{"formula": "MgCd2Hg2Te5", "sg": "Imm2", "case": "+1.5% biaxial strain in the (001) plane", "xc": "HSE", "calculated lowest direct bandgap [eV]": 0.983, "elastic strain energy [meV per atom]": 1.896, "mean in-plane normal stress in the tension-positive convention [GPa]": 0.600}
{"formula": "TiPt3S3Te4Se", "sg": "Cm", "case": "+2.4% biaxial strain in the (100) plane", "xc": "r²SCAN+D3(BJ)", "largest S–ligand distance in the first coordination shell [Å]": 2.459, "out-of-plane strain ε⊥ for the (100) orientation [%]": -3.447}
{"formula": "trigonal LaLiCdAs₂", "sg": "P3m1, no. 156", "case": "-0.75% equibiaxial strain in (0001)", "xc": "SCAN", "calculated VBM–CBM gap [eV]": 1.05}
{"formula": "Pb4ZnSeTe4", "sg": "Cm", "xc": "HSE", "calculated VBM–CBM gap [eV]": 0.43}
{"formula": "orthorhombic YIn₃AlN₅", "sg": "Imm2, no. 44", "case": "at the lattice parameters of ScIn₃AlN₅", "xc": "r²SCAN", "calculated lowest direct bandgap [eV]": 0.922}
{"formula": "L12 FePd₃", "case": "FM ordering", "xc": "LDA", "calculated VBM–CBM gap [eV]": 0.00, "experiment": "FePd3 (Pm-3m): band gap 0 eV (a metal, no gap)"}
{"formula": "tetragonal Co₄Ni₄N", "sg": "I4/mmm, no. 139", "case": "+3.6% [001] uniaxial strain", "xc": "rev-vdW-DF2", "calculated VBM–CBM gap [eV]": 0.00}
{"formula": "antiperovskite Sr₃SnO", "sg": "Pm3̄m, no. 221", "xc": "WC", "average volume per atom [Å3/atom]": 26.5}
{"formula": "hexagonal BaSc₂Al₂O₇", "sg": "P6₃/m, no. 176", "case": "pressurized to 4.5 GPa", "xc": "GGA-PBEsol", "elastic stiffness coefficient c33 [GPa]": 284.5, "elastic stiffness coefficient c44 [GPa]": 63.72, "Poisson's ratio from the Hill-averaged bulk and shear moduli": 0.311, "speed of sound (longitudinal, polycrystalline) [km/s]": 7.660, "S-wave velocity of the polycrystalline material [km/s]": 4.013, "Debye temperature from elastic wave velocities [K]": 569.5}
{"formula": "orthorhombic oxalonitrile (C₂N₂)", "sg": "Pbca, no. 61", "case": "pressurized to 2 GPa", "xc": "vdW-DF3-opt2", "direction-averaged hole mass mh (harmonic mean) [m0]": 2.700}
{"formula": "trigonal Sr₂CN₂H₂", "sg": "P3̄m1, no. 164", "xc": "GGA-PBEsol", "elastic stiffness coefficient c13 [GPa]": 34.59, "elastic stiffness coefficient c33 [GPa]": 101.0, "elastic stiffness coefficient c44 [GPa]": 7.31, "Poisson's ratio from the Hill-averaged bulk and shear moduli": 0.360, "speed of sound (longitudinal, polycrystalline) [km/s]": 4.768, "S-wave velocity of the polycrystalline material [km/s]": 2.232}
{"formula": "triclinic Y₃CuS₆", "sg": "P1̄, no. 2", "xc": "r²SCAN", "mass per unit volume [g cm⁻³]": 3.908, "mean nearest-neighbour distance [Å]": 2.496, "lattice parameter a [Å]": 4.135, "unit-cell parameter b [Å]": 6.620, "c [Å]": 8.356, "d_avg (S site to first-shell neighbours) [Å]": 2.586}